Crystal  Space group  Case  Theory  Remark  Lowest optical phonon at the zone centre (negative if imaginary) [cm⁻¹]
Co2WCrO8  P2  -  SevenNet-l3i5 (machine-learned potential)  -  118.6
Mo1 Ni1 Ru2  P2/m, #10  -  PET-OMat-S (machine-learned potential)  -  -149.2
cubic Ag2O  Pn-3m  +0.75% uniaxial strain along [110]  PET-MAD-S 1.6 (machine-learned potential)  -  39.24
Cu1 Nb1  P4/nmm, #129  -  PET-MAD-S 1.6 (machine-learned potential)  -  128.8
Al1 B1 N1 Sb1  P-6m2, #187  in the unit cell of AlBNAs  LDA  -  -365.0
Pd1 Pt1 S2  R3m, #160  -  optB88-vdW  -  119.2
HfNb4N5  I4/m  -  PET-OMAD-S (machine-learned potential)  -  99.05
Br1 I2 Rb3  P-3m1, #164  -  PBE  -  35.32
BAlAsSb  Pmm2  -  MACE-MPA-0 (machine-learned potential)  doubtful: it relaxed to a cell whose proportions differ from the given one's by over 8%  85.14
ordered Sn0.125Ge0.875  Pmm2, #25  -  SevenNet-l3i5 (machine-learned potential)  -  56.40
K1 Li1 O6 Ta2  Pmm2, #25  -  MACE-MPA-0 (machine-learned potential)  -  71.63
Al2 Ga3 P2 Sb3  R3m, #160  -  PET-OMAD-S (machine-learned potential)  -  33.35